Simulation summary

r²SCAN run on Bi6NiLa12Se5 in C2/m, No. 12 (remark: the magnetic order is undecided) finished: magnetization M = 0.0 Bohr magnetons per atom
r²SCAN+rVV10 run on CaGe3 in R-3m finished: magnetization M = 0.0 Bohr magnetons per atom
r²SCAN run on ordered Sn0.25Ge0.5Si0.25 in C2/c, No. 15 finished: magnetization M = 0.0 Bohr magnetons per atom
r²SCAN+rVV10 run on elpasolite InNaCs2Cl6 finished: magnetization M = 0.0 Bohr magnetons per atom
HSEsol run on Mg6Cd2InSe9 in P1 finished: magnetization M = 0.0 Bohr magnetons per atom
HSE run on ordered Hg0.5Cd0.5TiO3 in R3, No. 146 finished: magnetization M = 0.0 Bohr magnetons per atom
r²SCAN run on Hg2W5Ta6 in I4/mmm, No. 139 finished: magnetization M = 0.0 Bohr magnetons per atom
r²SCAN run on Ru8Ba7O32 in P1, No. 1 (remark: the magnetic order is undecided) finished: magnetization M = 0.1 Bohr magnetons per atom